According to r²SCAN, cesium rubidium gold oxide (Cs6Rb3AuO) (Cmcm) (treated as non-magnetic) has a volume per atom of 75.6 Å³ per atom.
At the r2SCAN+U level, Ni5HfO4(BO3)2 (Pnma) shows an elastic shear modulus of 81 GPa and an elastic modulus of 210 GPa.
At the HSEsol level, double half-Heusler Ti2FeNiSb2 shows a largest atomic magnetic moment of 2.03 Bohr magnetons and a saturation magnetic polarisation J_s of 0.00 T.
At the r2SCAN+rVV10 level, zinc gold indium telluride (Zn2AuInTe4) (Pc) shows a formation enthalpy of -0.38 eV atom⁻¹.
According to r2SCAN+rVV10, the (010) surface of CdZnSb4 (F222) has a specific surface energy of 0.49 J m⁻².
At the HSE06 level, copper titanium niobium oxide (Cu2Ti3Nb2O12) (C2) (remark: without LO-TO splitting) shows a highest-frequency Γ mode without LO–TO splitting of 939 cm^-1.
At the a photodiode's simulation (drift-diffusion from r2SCAN and HSE06, with an input set by hand) level, potassium sodium indium oxide (KNaIn2O4) (R-3m) (wavelength: 248, thickness: 2000, diameter: 50, bias: 3, gap: HSE06, bands: semilocal, hole mobility: 1) (remark: with an input set by hand) shows a photodetector bandwidth of 6.85 GHz, a QE (λ = 248 nm) of 100 %, an efficiency-bandwidth product of 6.85 GHz and a J_sat of 386.1 A/cm².
According to r²SCAN, the (112) surface of ErScNb2Ru4 (P4/mmm) has a specific surface energy of 2.23 J m⁻².
According to Boltzmann equation in PET-MAD, on a structure that the potential relaxed and DFT didn't, CdIn2GeN4 (I-42m) (temperature: 300, grain: 20) has an orientationally averaged lattice thermal conductivity κ_lat with grain-boundary scattering (d = 20 nm, T = 300 K, ML potential, BTE) of 5.38 W/(m·K).
At the r2SCAN+rVV10 level, chromium cadmium aluminum antimonide (CrCd3Al28Sb32) (P-43m) shows a density of 4.43 g/cm^3, an E_compound − E_competing phases of 52 meV/atom, a cohesive energy of 3.32 eV atom⁻¹ and a N(E_F) of 0.27 per eV per atom.
According to HSE06, LiSb3O8 (P21/c) has a calculated E_g (direct) of 3.18 eV.
According to r²SCAN, CaBiSiS4 (P4/nnc) (remark: without LO-TO splitting) has a highest-frequency Γ mode without LO–TO splitting of 526 cm^-1.
At the r²SCAN level, Si19As6H6F4 (P3) (remark: without LO-TO splitting) shows a highest-frequency Γ mode without LO–TO splitting of 2230 cm^-1.
According to r2SCAN+U, with HSE06's ε∞, radium barium nickel oxide (Ra2BaNiO4) (P4/nmm) has a frequency of the highest optical mode at the Γ point (LO–TO splitting included) of 527 cm^-1 and a width of the range with a negative dielectric constant within the 30–330 cm⁻¹ window of 119 cm^-1.
At the r²SCAN level, a (100)-oriented surface of CsAuGe2Cl6 (Pa-3) shows an ionisation energy of 7.20 eV.
At the r²SCAN level, magnesium platinum hydride (Mg3Pt2H2) (I4/mmm) shows a volume per atom of 13.2 Å³ per atom.
At the r2SCAN+rVV10 level, a (531)-oriented surface of nitrogen trifluoride (NF3) (Fd-3) (remark: perhaps lowered by a distortion) shows a specific surface energy of 0.03 J m⁻².
At the LDA level, lutetium silver silicide (Lu2AgSi3) (Imm2) shows a volume per atom of 17.9 Å³ per atom.
At the r2SCAN+U level, SrBiFeTiO6 (Pc) shows a density of 6.70 g/cm^3.
According to r²SCAN, K2Mg4SiAs2 (I4/mmm) (temperature: 300) has a maximum directional lattice thermal conductivity at 300 K from the Boltzmann transport equation with r2SCAN of 6.05 W/(m·K), an isotopically pure average lattice thermal conductivity at 300 K (r2SCAN, BTE) of 4.64 W/(m·K), a four-phonon contribution to the total scattering rate of heat-carrying phonons at 300 K (BTE, r2SCAN) of 9.6 %, a Λ_50 at 300 K (phonon BTE, r2SCAN) of 27.6 nm, a κ_ph,a (300 K, r2SCAN BTE) of 6.05 W/(m·K) and a κ_L along b at 300 K (r2SCAN, phonon BTE) of 6.05 W/(m·K).
At the rev-vdW-DF2 level, tetrafluoroethylene (C2F4) (P21/c) shows a density of 2.14 g/cm^3 and an E_compound − E_competing phases of 391 meV/atom.
According to phonons alone in PBEsol, at 300 K, CsCl-type RuSi (Pm-3m) has an electron MFP at 300 K of 44.6 nm.
At the r²SCAN level, lithium cobalt silicide (LiCo2Si) (Fm-3m) shows a net magnetic moment μ of 0.00 μB/atom.
At the r²SCAN level, zinc cobalt sulfide (ZnCo3S4) (P3m1) shows a formation enthalpy of -0.60 eV atom⁻¹.